| crystal | space group | system | method | remark | CBM effective mass [m₀] |
|---|---|---|---|---|---|
| θ-Al2O3 | C2/m | +2% biaxial strain in the (001) plane, other dimensions held | revPBE+D3(BJ) | - | 0.37 |
| ordered Mg0.5Zn0.5O | Cm | +2.4% uniaxial strain along [010], other dimensions held | r²SCAN | - | 0.29 |
| ordered Al0.75In0.25P | P-43m | -0.5% biaxial strain in the (001) plane | PBE+D3 | - | 0.48 |
| matlockite-type SrFBr | - | -3% uniaxial strain along [110], other dimensions held | PBE | - | 0.41 |
| elpasolite Cs2KInF6 | Fm-3m | +4.5% shear strain between [110] and [001] | PBE | - | 0.57 |
| KInPI | R3m | - | PBE | - | 0.12 |
| TaNbO5 | P2_1/m | +1.12% shear strain between [100] and [010] | PBE | - | 0.58 |
| Ga5P2As3 | I-4m2 | -0.8% biaxial strain in the (001) plane | LDA | - | 0.07 |
| Sr2ScNbO6 | Pmm2 | - | PBEsol | - | 1.06 |
| ordered Sc0.5Al0.5N | P4/mmm | - | WC | - | 0.21 |
| cubic CaTiO3 | Pm-3m | - | PBE | - | 0.56 |
| InGaAlN3 | P3m1 | - | LDA | - | 0.15 |
| ordered K0.5Li0.5HS | P-4m2 | at 4 GPa | PBEsol | - | 0.47 |
| ordered Sn0.125Si0.875C | P3m1 | +2.4% biaxial strain in the (0001) plane | r²SCAN | - | 0.38 |
| LaNbO4 | P-4m2 | - | LDA | doubtful | 0.62 |
| LaAlO3 | P3m1 | - | r²SCAN | - | 0.60 |
| monoclinic AlNbO4 | C2/m | +1% uniaxial strain along [001] | PBE | - | 1.25 |
| ordered Sn0.25Ge0.25Si0.5O2 | Cmm2 | - | r²SCAN | - | 0.33 |
| AlN | - | at 3 GPa | LDA | - | 0.31 |
| ordered In0.5Ga1.5O3 | Cm | at 6 GPa | PBEsol | - | 0.21 |
| Ba3Ti2SnO9 | Pmm2 | - | PBEsol | - | 1.42 |
| CdZn2Se3 | P3m1 | +1.5% uniaxial strain along [11-20] | r²SCAN | - | 0.12 |
| ordered Ge1.5Si1.5N4 | C2 | -2.4% uniaxial strain along [001] | GLLB-SC | - | 0.38 |
| ordered W0.5Mo0.5SSe | P-6m2 | - | LDA | - | 0.49 |